Simulation summary

Calculations on ReSrTeO6 in P312 with r2SCAN yield a magnetization M of 0.11 Bohr magnetons per atom. Calculations on MgLi2SiS4 in Ama2 with PET-OMat-S (machine-learned potential) yield a V/N of 21.1 A^3/atom. Calculations on Cr2Te in Cmcm with PBEsol+DMFT yield a maximum long-time d-shell magnetic moment in the paramagnetic phase of 0.360 μB, a largest equal-time local magnetic moment of any d shell of 2.016 μB and a quasiparticle mass renormalization of 1.347. Calculations on RhTlS2 in R3m with PET-OMAD-S (machine-learned potential) yield a V/N of 19.7 A^3/atom.